Simulation summary

- hydrogen-terminated germanium (111) with one Ge-H bond per top-layer atom, etch step Cl2(g) → Cl (on a further Ge) + Cl (on the site's neighbour Ge), with the surface's Ge-Ge and Ge-Ge parted, and Ge-H formed (the first reaction of Cl2 near the Ge-Ge back bond of (*Ge)3GeH), in-plane cell area of 1.25 nm²: transition-state theory on rev-vdW-DF2//r²SCAN+rVV10 (remark: r2SCAN+rVV10 missed its lab check on barriers; a lower path may exist; another bond may react more easily) log10 of the rate of crossing the barrier in s⁻¹ (from the gas at 1 Torr, per free site, 25 °C) 3.1, log10 of the rate of crossing the barrier in s⁻¹ (from the gas at 1 Torr, per free site, 250 °C) 2.8, log10 of the rate of crossing the barrier in s⁻¹ (from the gas at 1 Torr, per free site, 600 °C) 2.9, log10 of the rate constant of crossing the barrier in s⁻¹ (from the adsorbed state, 25 °C) 8.1, log10 of the rate constant of crossing the barrier in s⁻¹ (from the adsorbed state, 250 °C) 9.9, log10 of the rate constant of crossing the barrier in s⁻¹ (from the adsorbed state, 600 °C) 10.9
- (000-1) face of 4H-SiC terminated by hydrogen, reaction NH2(g) + H* → NH3(g) (abstraction by a radical) at a surface C atom, simulation cell of area 0.98 nm²: transition-state theory on r²SCAN+rVV10 (remark: this method missed its lab check on barriers) log10 of the rate of crossing the barrier in s⁻¹ (from the gas at 1 Torr, per free site, 1100 °C) 4.7, log10 of the rate of crossing the barrier in s⁻¹ (from the gas at 1 Torr, per free site, 1350 °C) 4.8
- MgF2 (110) surface, ligand transfer F* + BCl3 → Cl* + BFCl2, which hands Cl to a top Mg atom (originally bonded to 5 F; already with 1 Cl in place of as many F), cell area 1.58 nm²: transition-state theory on r²SCAN+rVV10 (remark: this method missed its lab check on barriers; a lower path may exist; the products lie above the transition state) log10 of the rate of crossing the barrier in s⁻¹ (from the gas at 1 Torr, per free site, 250 °C) 0.8, log10 of the rate of crossing the barrier in s⁻¹ (from the gas at 1 Torr, per free site, 350 °C) 0.9, log10 of the rate constant of crossing the barrier in s⁻¹ (from the adsorbed state, 150 °C) 0.5, log10 of the rate constant of crossing the barrier in s⁻¹ (from the adsorbed state, 250 °C) 3.0, log10 of the rate constant of crossing the barrier in s⁻¹ (from the adsorbed state, 350 °C) 4.6
- otherwise H-covered InN(0001), reaction Ga(CH3)3(g) + NH2* → NH(Ga(CH3)2)* + CH4(g) (exchange with a surface group; the two bonds swap partners) at a surface In atom, H on three top atoms in four, a neighbouring In bears H, 1.30 nm² cell: transition-state theory on rev-vdW-DF2//r²SCAN+rVV10 (remark: not checked against measurements; other bonds change too; the surface rearranged as it relaxed) log10 of the rate of crossing the barrier in s⁻¹ (from the gas at 1 Torr, per free site, 400 °C) -4.1, log10 of the rate of crossing the barrier in s⁻¹ (from the gas at 1 Torr, per free site, 550 °C) -3.3, log10 of the rate of crossing the barrier in s⁻¹ (from the gas at 1 Torr, per free site, 700 °C) -2.7
- (0001) surface of α-Al2O3, hydroxylated with 15.3 bridging OH per nm², reaction O-Si(OEt)3* + H2O → O-Si(OH)(OEt)2* + EtOH (co-reactant's ligand exchange; following O-H* + Si(OEt)4 → O-Si(OEt)3* + EtOH; the grafted Si is bonded to one O of the surface), simulation cell of area 1.37 nm²: transition-state theory on rev-vdW-DF2//r²SCAN+rVV10 (remark: r2SCAN+rVV10 missed its lab check on barriers) log10 of the rate of crossing the barrier in s⁻¹ (from the gas at 1 Torr, per free site, 100 °C) -12.6, log10 of the rate of crossing the barrier in s⁻¹ (from the gas at 1 Torr, per free site, 200 °C) -9.8, log10 of the rate of crossing the barrier in s⁻¹ (from the gas at 1 Torr, per free site, 300 °C) -7.9, log10 of the rate of crossing the barrier in s⁻¹ (from the gas at 1 Torr, per free site, 400 °C) -6.6, log10 of the rate constant of crossing the barrier in s⁻¹ (from the adsorbed state, 100 °C) -9.4, log10 of the rate constant of crossing the barrier in s⁻¹ (from the adsorbed state, 200 °C) -5.1
- clean Ni(111), reaction NH3 → NH2* + H* (dissociative adsorption), surface supercell of 0.83 nm²: transition-state theory on r²SCAN+rVV10 (remark: this method missed its lab check on barriers) log10 of the rate of crossing the barrier in s⁻¹ (from the gas at 1 Torr, per free site, 300 °C) 1.1, log10 of the rate of crossing the barrier in s⁻¹ (from the gas at 1 Torr, per free site, 400 °C) 1.3, log10 of the rate constant of crossing the barrier in s⁻¹ (from the adsorbed state, 100 °C) -2.7, log10 of the rate constant of crossing the barrier in s⁻¹ (from the adsorbed state, 200 °C) 0.5, log10 of the rate constant of crossing the barrier in s⁻¹ (from the adsorbed state, 300 °C) 2.5, log10 of the rate constant of crossing the barrier in s⁻¹ (from the adsorbed state, 400 °C) 4.0
- a-SiO2 with F at an areal density of 4.1 × 10¹⁴ cm⁻², etch step (*O)2SiF2 + FNO(g) → (*O)SiF3 + *ONO (FNO breaking the Si-O back bond; once the site has reacted with 1 HF), fourfold-coordinated Si, initially 1.56/1.57 Å from its F neighbors and 1.60/1.60 Å from its O neighbors, 1.60 Å bond dissociates, 1.45 nm² simulation cell: transition-state theory on HSE06-D3(BJ)//r²SCAN+rVV10 with a ωB97M-V cluster correction (remark: r2SCAN+rVV10 missed its lab check on barriers; a lower path may exist; one patch of a glass that a learned potential made; one site of one small amorphous model; the surface is metastable, as it has a lower form) log10 of the rate of crossing the barrier in s⁻¹ (from the gas at 1 Torr, per free site, 25 °C) -1.8, log10 of the rate of crossing the barrier in s⁻¹ (from the gas at 1 Torr, per free site, 250 °C) -0.7, log10 of the rate of crossing the barrier in s⁻¹ (from the gas at 1 Torr, per free site, 600 °C) 0.0, log10 of the rate constant of crossing the barrier in s⁻¹ (from the adsorbed state, 25 °C) 4.9, log10 of the rate constant of crossing the barrier in s⁻¹ (from the adsorbed state, 250 °C) 7.5, log10 of the rate constant of crossing the barrier in s⁻¹ (from the adsorbed state, 600 °C) 8.9
- otherwise H-passivated Si(110) surface, reaction SiHCl3(g) → SiHCl2* + Cl* (dissociative adsorption) at two top atoms that face each other across a trough (bare Si and bare Si), surface supercell of 1.25 nm²: transition-state theory on HSE06-D3(BJ)//r²SCAN+rVV10 (remark: r2SCAN+rVV10 missed its lab check on barriers) log10 of the rate of crossing the barrier in s⁻¹ (from the gas at 1 Torr, per free site, 400 °C) 2.0, log10 of the rate of crossing the barrier in s⁻¹ (from the gas at 1 Torr, per free site, 600 °C) 1.9, log10 of the rate of crossing the barrier in s⁻¹ (from the gas at 1 Torr, per free site, 800 °C) 1.9, log10 of the rate of crossing the barrier in s⁻¹ (from the gas at 1 Torr, per free site, 1000 °C) 1.9, log10 of the rate constant of crossing the barrier in s⁻¹ (from the adsorbed state, 400 °C) 9.9, log10 of the rate constant of crossing the barrier in s⁻¹ (from the adsorbed state, 600 °C) 10.4
- H-covered InP(001), 2×2 reconstructed, reaction GaCl3(g) + H* → GaCl2* + HCl(g) (exchange with a surface group; the molecule's Cl atom bonds to the surface group's H atom, and the rest of the molecule stays on the surface) at a surface P atom, every dimer bearing a single H, lateral cell area of 1.39 nm²: transition-state theory on rev-vdW-DF2//r²SCAN+rVV10 (remark: not checked against measurements; the products lie above the transition state; the saddle may be that of another motion) log10 of the rate of crossing the barrier in s⁻¹ (from the gas at 1 Torr, per free site, 550 °C) 2.1, log10 of the rate of crossing the barrier in s⁻¹ (from the gas at 1 Torr, per free site, 700 °C) 2.2, log10 of the rate constant of crossing the barrier in s⁻¹ (from the adsorbed state, 400 °C) 1.2, log10 of the rate constant of crossing the barrier in s⁻¹ (from the adsorbed state, 550 °C) 3.5, log10 of the rate constant of crossing the barrier in s⁻¹ (from the adsorbed state, 700 °C) 5.0
- adsorbate-free bixbyite In2O3(111), etch step CH2F2(g) → CH2F (on 1 O) + F (on 2 In) (CH2F2 breaking its C-F bond), in-plane cell area of 1.78 nm²: transition-state theory on HSE06-D3(BJ)//r²SCAN+rVV10 (remark: not checked against measurements) log10 of the rate of crossing the barrier in s⁻¹ (from the gas at 1 Torr, per free site, 25 °C) -21.4, log10 of the rate of crossing the barrier in s⁻¹ (from the gas at 1 Torr, per free site, 250 °C) -11.3, log10 of the rate of crossing the barrier in s⁻¹ (from the gas at 1 Torr, per free site, 600 °C) -5.6, log10 of the rate constant of crossing the barrier in s⁻¹ (from the adsorbed state, 25 °C) -19.7, log10 of the rate constant of crossing the barrier in s⁻¹ (from the adsorbed state, 250 °C) -5.7, log10 of the rate constant of crossing the barrier in s⁻¹ (from the adsorbed state, 600 °C) 1.8
- clean Al(111), etch step CH3Cl(g) → CH3 (on 1 Al) + Cl (on 1 Al) (CH3Cl breaking its C-Cl bond), cell area 1.10 nm²: transition-state theory on r²SCAN+rVV10 (remark: not checked against measurements) log10 of the rate of crossing the barrier in s⁻¹ (from the gas at 1 Torr, per free site, 25 °C) -2.4, log10 of the rate of crossing the barrier in s⁻¹ (from the gas at 1 Torr, per free site, 250 °C) 0.3, log10 of the rate of crossing the barrier in s⁻¹ (from the gas at 1 Torr, per free site, 600 °C) 2.0, log10 of the rate constant of crossing the barrier in s⁻¹ (from the adsorbed state, 25 °C) 3.7, log10 of the rate constant of crossing the barrier in s⁻¹ (from the adsorbed state, 250 °C) 7.8, log10 of the rate constant of crossing the barrier in s⁻¹ (from the adsorbed state, 600 °C) 10.1
- clean (10-10)-oriented GaN surface, reaction N2H4(g) → NH2* + NH2* (dissociative adsorption; NH2 goes to the Ga atom and NH2 to the N atom) at two bonded surface atoms (bare Ga and bare N), surface supercell of 1.32 nm²: transition-state theory on r²SCAN+rVV10 (remark: this method missed its lab check on barriers; its electronic state is in doubt) log10 of the rate of crossing the barrier in s⁻¹ (from the gas at 1 Torr, per free site, 700 °C) -0.6, log10 of the rate of crossing the barrier in s⁻¹ (from the gas at 1 Torr, per free site, 900 °C) 0.2, log10 of the rate of crossing the barrier in s⁻¹ (from the gas at 1 Torr, per free site, 1100 °C) 0.8, log10 of the rate constant of crossing the barrier in s⁻¹ (from the adsorbed state, 700 °C) 0.8, log10 of the rate constant of crossing the barrier in s⁻¹ (from the adsorbed state, 900 °C) 3.4, log10 of the rate constant of crossing the barrier in s⁻¹ (from the adsorbed state, 1100 °C) 5.3
- NH2/OH/NH-terminated a-Si2N2O (1.7, 3.4 and 3.4 groups/nm², respectively), etch step (*NH)2(*O)Si(OH) + HCl(g) → (*NH)2SiCl(OH) + *OH (HCl breaking the Si-O back bond), fourfold-coordinated Si, initially 1.62/1.66 Å from its O neighbors and 1.70/1.73 Å from its N neighbors, 1.66 Å bond dissociates, 1.18 nm² simulation cell: transition-state theory on r²SCAN+rVV10 (remark: this method missed its lab check on barriers; a higher saddle may lie on the way; its edge-sharing tetrahedra may be unusually reactive; one patch of a glass that a learned potential made; one site of one small amorphous model; the saddle covers only a later part of the step; the surface is metastable, as it has a lower form) log10 of the rate of crossing the barrier in s⁻¹ (from the gas at 1 Torr, per free site, 250 °C) -7.9, log10 of the rate of crossing the barrier in s⁻¹ (from the gas at 1 Torr, per free site, 600 °C) -3.6
- otherwise clean GaN(10-10), with one Sc atom in the nearest like top site that isn't bonded to the site, reaction NH3(g) + CH3* → NH2* + CH4(g) (exchange with a surface group; the molecule's H atom bonds to the surface group's C atom, and the rest of the molecule stays on the surface) at a surface Ga atom, a neighbouring N bears H, 1.32 nm² cell: transition-state theory on HSE06-D3(BJ)//r²SCAN+rVV10 (remark: not checked against measurements; the barrier may be largely the molecule's release from another site) log10 of the rate of crossing the barrier in s⁻¹ (from the gas at 1 Torr, per free site, 700 °C) 0.7, log10 of the rate of crossing the barrier in s⁻¹ (from the gas at 1 Torr, per free site, 900 °C) 0.8, log10 of the rate of crossing the barrier in s⁻¹ (from the gas at 1 Torr, per free site, 1100 °C) 1.0, log10 of the rate constant of crossing the barrier in s⁻¹ (from the adsorbed state, 700 °C) 4.2, log10 of the rate constant of crossing the barrier in s⁻¹ (from the adsorbed state, 900 °C) 5.6, log10 of the rate constant of crossing the barrier in s⁻¹ (from the adsorbed state, 1100 °C) 6.6
- β-ZrF4 (100) facet, ligand transfer F* + SiCl4 → Cl* + SiFCl3, which hands Cl to a top Zr atom (originally bonded to 6 F; already with 2 Cl in place of as many F), cell area 1.54 nm²: transition-state theory on r²SCAN+rVV10 (remark: this method missed its lab check on barriers) log10 of the rate of crossing the barrier in s⁻¹ (from the gas at 1 Torr, per free site, 150 °C) -11.8, log10 of the rate of crossing the barrier in s⁻¹ (from the gas at 1 Torr, per free site, 250 °C) -9.3, log10 of the rate of crossing the barrier in s⁻¹ (from the gas at 1 Torr, per free site, 350 °C) -7.7, log10 of the rate constant of crossing the barrier in s⁻¹ (from the adsorbed state, 150 °C) -6.4, log10 of the rate constant of crossing the barrier in s⁻¹ (from the adsorbed state, 250 °C) -2.9, log10 of the rate constant of crossing the barrier in s⁻¹ (from the adsorbed state, 350 °C) -0.5
- amorphous Ta2O5 with an areal OH density of 4.7 groups/nm², reaction O-AlMe(OiPr)* + H2O → O-Al(OH)(OiPr)* + CH4 (co-reactant's ligand exchange; following O-H* + AlMe2(OiPr) → O-AlMe(OiPr)* + CH4; the grafted Al is bonded to one O and one OH of the surface), surface supercell of 1.27 nm²: transition-state theory on ωB97M-V//r²SCAN+rVV10 (remark: r2SCAN+rVV10 missed its lab check on barriers; one patch of a glass that a learned potential made) log10 of the rate of crossing the barrier in s⁻¹ (from the gas at 1 Torr, per free site, 100 °C) -3.5, log10 of the rate of crossing the barrier in s⁻¹ (from the gas at 1 Torr, per free site, 200 °C) -2.4, log10 of the rate of crossing the barrier in s⁻¹ (from the gas at 1 Torr, per free site, 300 °C) -1.6, log10 of the rate of crossing the barrier in s⁻¹ (from the gas at 1 Torr, per free site, 400 °C) -1.1, log10 of the rate constant of crossing the barrier in s⁻¹ (from the adsorbed state, 100 °C) -0.4, log10 of the rate constant of crossing the barrier in s⁻¹ (from the adsorbed state, 200 °C) 2.4
- C(100)-(2×1):H diamond with one H per dimer C, etch step (*C)2(*CH)CH + H2O(g) → (*C)2(*CH)C(OH) + H2(g) (H2O replacing H), in-plane cell area of 1.01 nm²: transition-state theory on rev-vdW-DF2//r²SCAN+rVV10 (remark: r2SCAN+rVV10 missed its lab check on barriers) log10 of the rate of crossing the barrier in s⁻¹ (from the gas at 1 Torr, per free site, 25 °C) -61.2, log10 of the rate of crossing the barrier in s⁻¹ (from the gas at 1 Torr, per free site, 250 °C) -32.9, log10 of the rate of crossing the barrier in s⁻¹ (from the gas at 1 Torr, per free site, 600 °C) -17.5, log10 of the rate constant of crossing the barrier in s⁻¹ (from the adsorbed state, 25 °C) -55.0
- bare Co(0001), etch step CF4(g) → CF3 (near the surface, with no covalent bond to it) + F (on 3 Co) (CF4 breaking its C-F bond), 0.84 nm² cell: transition-state theory on rev-vdW-DF2//r²SCAN+rVV10 (remark: not checked against measurements) log10 of the rate of crossing the barrier in s⁻¹ (from the gas at 1 Torr, per free site, 25 °C) -19.6, log10 of the rate of crossing the barrier in s⁻¹ (from the gas at 1 Torr, per free site, 250 °C) -9.6, log10 of the rate of crossing the barrier in s⁻¹ (from the gas at 1 Torr, per free site, 600 °C) -4.0, log10 of the rate constant of crossing the barrier in s⁻¹ (from the adsorbed state, 25 °C) -11.4
- β-Si3N4(0001) with NH2 and NH coverages of 6.0 and 6.0 nm⁻², etch step (*N)2(*NH)SiBr + H2O(g) → (*N)2(*NH)Si(OH) + HBr(g) (H2O replacing Br), in-plane cell area of 1.50 nm²: transition-state theory on HSE06-D3(BJ)//r²SCAN+rVV10 (remark: r2SCAN+rVV10 missed its lab check on barriers; the saddle may be that of another motion) log10 of the rate of crossing the barrier in s⁻¹ (from the gas at 1 Torr, per free site, 25 °C) -16.0, log10 of the rate of crossing the barrier in s⁻¹ (from the gas at 1 Torr, per free site, 250 °C) -7.6, log10 of the rate of crossing the barrier in s⁻¹ (from the gas at 1 Torr, per free site, 600 °C) -3.0, log10 of the rate constant of crossing the barrier in s⁻¹ (from the adsorbed state, 25 °C) -12.4, log10 of the rate constant of crossing the barrier in s⁻¹ (from the adsorbed state, 250 °C) -1.0, log10 of the rate constant of crossing the barrier in s⁻¹ (from the adsorbed state, 600 °C) 5.1
- pristine TiC(100) surface, etch step CF4(g) → CF3 (near the surface, with no covalent bond to it) + F (on 1 Ti) (CF4 breaking its C-F bond), cell area 1.21 nm²: transition-state theory on r²SCAN+rVV10 (remark: not checked against measurements) log10 of the rate of crossing the barrier in s⁻¹ (from the gas at 1 Torr, per free site, 25 °C) -21.1, log10 of the rate of crossing the barrier in s⁻¹ (from the gas at 1 Torr, per free site, 250 °C) -10.4, log10 of the rate of crossing the barrier in s⁻¹ (from the gas at 1 Torr, per free site, 600 °C) -4.4, log10 of the rate constant of crossing the barrier in s⁻¹ (from the adsorbed state, 25 °C) -15.0, log10 of the rate constant of crossing the barrier in s⁻¹ (from the adsorbed state, 250 °C) -2.8, log10 of the rate constant of crossing the barrier in s⁻¹ (from the adsorbed state, 600 °C) 3.8
- otherwise H-covered Ge(001)-2×1, reaction Si2H6(g) → SiH3* + SiH3* (dissociative adsorption; SiH3 goes to the Ge atom and SiH3 to the Ga atom) at the two atoms of one dimer (bare Ge and bare Ga), 2.56 nm² cell: transition-state theory on HSE06-D3(BJ)//r²SCAN+rVV10 with a ωB97M-V cluster correction (remark: r2SCAN+rVV10 missed its lab check on barriers) log10 of the rate of crossing the barrier in s⁻¹ (from the gas at 1 Torr, per free site, 300 °C) -0.8, log10 of the rate of crossing the barrier in s⁻¹ (from the gas at 1 Torr, per free site, 400 °C) -0.3, log10 of the rate of crossing the barrier in s⁻¹ (from the gas at 1 Torr, per free site, 500 °C) 0.0, log10 of the rate constant of crossing the barrier in s⁻¹ (from the adsorbed state, 300 °C) 5.7, log10 of the rate constant of crossing the barrier in s⁻¹ (from the adsorbed state, 400 °C) 6.7, log10 of the rate constant of crossing the barrier in s⁻¹ (from the adsorbed state, 500 °C) 7.5